Simulation summary

Calculations on interstitial oxygen in amorphous InGaZnO$_4$ quenched at 3 K/ps (peroxide-type site, coordination in charge state 0: O_a (Zn 2.05 Å, In 2.24 Å, In 2.26 Å), O_b (In 2.13 Å, In 2.17 Å)) with HISS (remark: a learned potential made the glass; not checked against measurements, and a related check on crystals missed; a single hole may be bound too weakly; one site in one model; includes a lasting rearrangement of the glass) yield a trap depth E$_c$ − E$_t$ (−/0) of 0.74 eV, a trap depth E$_c$ − E$_t$ (2−/−) of 2.00 eV, a trap level E$_t$ − E$_v$ (−/0) of 2.85 eV and a trap level E$_t$ − E$_v$ (2−/−) of 1.60 eV.